Calculated properties

- CoSi2/InAlAs2 (001): DFT-r2SCAN interface energy 1.99 J/m²
- Nb/CdTe (001): DFT-r2SCAN interface energy 0.467 J/m²
- HfGe2/InGaAs2 (110): DFT-r2SCAN interface energy 0.669 J/m²
- TiAl/InAs (100): DFT-r2SCAN interface energy 0.315 J/m²
- IrO2/ZnTe (110): DFT-r2SCAN interface energy -0.930 J/m²
- Ti2AlC/InAlP2 (110): DFT-r2SCAN interface energy -0.267 J/m²
- NiSb/InGaAs2 (110): DFT-r2SCAN interface energy 0.829 J/m²
- La on BP(110): DFT-r2SCAN interface energy -2.22 J/m²
- PdIn/CdTe (001): DFT-r2SCAN interface energy 0.535 J/m²
- CoSi2/ZnS (110): DFT-r2SCAN interface energy 1.61 J/m²
- Au/BeTe (110): DFT-r2SCAN interface energy 0.877 J/m²
- CrSi/InP (100): DFT-r2SCAN interface energy 1.47 J/m²
- NbSi2/Ge (100): DFT-r2SCAN interface energy 1.51 J/m²
- Ni/Ge (111): DFT-r2SCAN interface energy 0.0170 J/m²
- Sc/In2AsP (001): DFT-r2SCAN interface energy -2.65 J/m²
- NbC/BP (110): DFT-r2SCAN interface energy 1.07 J/m²
- TiSi2 on ZnSe(001): DFT-r2SCAN interface energy 1.14 J/m²
- NiGe on InAlAs2(110): DFT-r2SCAN interface energy 1.01 J/m²
- Au/CdSe (10-10): DFT-r2SCAN interface energy 0.525 J/m²
- Au–Re bimetal interface: DFT-r2SCAN interfacial energy 1.24 J/m², ideal work of adhesion 2.39 J/m²
- HfSi2/Cd2SeTe (110): DFT-r2SCAN interface energy 0.566 J/m²
- Au on InP(001): DFT-r2SCAN interface energy 0.418 J/m²
- Ru/ZnS (001): DFT-r2SCAN interface energy 1.91 J/m²
- NiSi on In2AsP(001): DFT-r2SCAN interface energy 1.26 J/m²
- Ni2Si/InAs (100): DFT-r2SCAN interface energy 1.36 J/m²
- TiN/CdZnTe2 (001): DFT-r2SCAN interface energy 1.30 J/m²
- IrO2/AlGaAs2 (110): DFT-r2SCAN interface energy -4.17 J/m²
- PdCoO2 on InP(110): DFT-r2SCAN interface energy -1.72 J/m²
- Pt3Si/Ge (100): DFT-r2SCAN interface energy 0.0707 J/m²
- Pt on AlAs(110): DFT-r2SCAN interface energy -1.78 J/m²
- TiSi2/InAs (100): DFT-r2SCAN interface energy 1.09 J/m²
- Sr/BP (001): DFT-r2SCAN interface energy -1.84 J/m²